compound	symmetry	case	functional	remark	result
cubic InAs (indium(III) arsenide)	F-43m, no. 216	Frank partial of interstitial type, Burgers vector b = 1/3⟨111⟩, dislocation line ∥ ⟨110⟩, stacking fault plane (111), most stable core found, periodic dipole array, core–core distance 22 Å	r²SCAN	the same calculation in HSE06 missed its lab check; the cell has little or no gap, so it may not be converged; bands overlap or are partly filled	highest filled level above the bulk valence band (over both cores, with a bulk gap of 0.08 eV) 0.45 eV; lowest empty level above the bulk valence band (over both cores, with a bulk gap of 0.08 eV) 0.49 eV
neutral loss of GeH3 on electron ionization of gaseous Al(GeH3)Cl2 (products: AlCl2⁺ + GeH3 + 2 e⁻)	-	-	B2GP-PLYP-D3(BJ)//ωB97X-D3(BJ)	not checked against measurements	thermochemical threshold energy at 0 K 10.78 eV